Crystal; Symmetry; System; Method; Result
hexagonal MnFeP; P-62m; -; revTPSS; magnetic moment per atom 1.43 Bohr magnetons per atom
TiNb₂TaC₄; #10; neutral V_Ta center, 32-atom simulation cell; r2SCAN+D3(BJ)-ATM+SOC; DOS within ~0.4 eV of EF 0.264 states/eV per atom